DFT results

rock-salt magnesium oxide, Ca substituting for Mg, uncharged | r2SCAN meta-GGA | off-centre shift of calcium relative to the lattice site: 0.00 Å
β-Si3N4 in P63/m, Ca on Si's site, charge -2 | r2SCAN meta-GGA | off-centre shift of calcium relative to the lattice site: 0.19 Å
germanium-I, Ca at a substitutional site, relaxed off-site Ca, interstitial–vacancy-like configuration, defect charge -2 | r2SCAN meta-GGA | off-centre shift of calcium relative to the lattice site: 1.05 Å
hexagonal gallium nitride, Ca substituting for Ga, in the q = -1 charge state | r2SCAN meta-GGA | off-centre shift of calcium relative to the lattice site: 0.04 Å